DFT results

F on O's site in amorphous InGaZnO4 (cooled at 3 K/ps), mean over sites
functional: hybrid DFT (HSE06)
remark: a learned potential made the glass; not checked against measurements; some sites trap no further electrons; some of its traps are shallow in r2SCAN, and may ionise in a larger cell
E_CBM - E(+1/-1): -0.72 eV